- Si dangling bond (three C back bonds) near the interface of SiO2 with the polar faces of 4H-SiC, 0.8 Å into the 4H-SiC from interface 1, the Si face, (0001), of 4H-SiC against SiO2, total charge 0, reaction: Si-H + HCl → Si-Cl + H2: HISS + transition-state theory with a kT/h prefactor (remark: one path at one site in one model; not checked against measurements) log10 kf (kf in s⁻¹, ZPE-corrected) at 125 °C -8.0, log10 kf (kf in s⁻¹, ZPE-corrected) at 400 °C 0.8, zero-point-corrected log10 of the reverse reaction rate in s⁻¹ at 125 °C -5.5, zero-point-corrected log10 of the reverse reaction rate in s⁻¹ at 400 °C 2.3
- SiO2 on (001) silicon (model 3), Si dangling bond (backed by three Si, a model of the Pb1 centre) near the interface, 1.0 Å into the Si from interface 1, total charge 0, reaction: Si-H → bare Si + H in a nearby bond: HISS + transition-state theory with a kT/h prefactor (remark: one path at one site in one model; the same calculation in HSE06 missed its lab check) log10 kf (kf in s⁻¹, ZPE-corrected) at 125 °C -22.6, log10 kf (kf in s⁻¹, ZPE-corrected) at 400 °C -7.9, zero-point-corrected log10 of the reverse reaction rate in s⁻¹ at 125 °C 5.2, zero-point-corrected log10 of the reverse reaction rate in s⁻¹ at 400 °C 8.6
- threefold-coordinated Si atom with one dangling bond and three O neighbours, near the interface between SiO2 and Si0.75Ge0.25(001) strained to the Si lattice, 3.6 Å into the amorphous SiO2 from interface 2, total charge 0, reaction: Si-H + H2O → Si-OH + H2: RPBE + transition-state theory with a kT/h prefactor (remark: one path at one site in one model; not checked against measurements) log10 kf (kf in s⁻¹, ZPE-corrected) at 125 °C -3.0, log10 kf (kf in s⁻¹, ZPE-corrected) at 400 °C 3.7